Computed values

At the r2SCAN+rVV10 level, a trigonal BaMg2P2(0001)/tetragonal Ca4As2O(001) stack, coincidence cell 2 shows a W_sep of 0.861 J m⁻², a minimum interfacial distance of 2.69 Å and an interface dipole barrier of 0.502 eV.

According to r2SCAN+rVV10, the TiO2-terminated SrTiO3(001)–Cr(110) interface has an interfacial spacing d of 1.47 Å.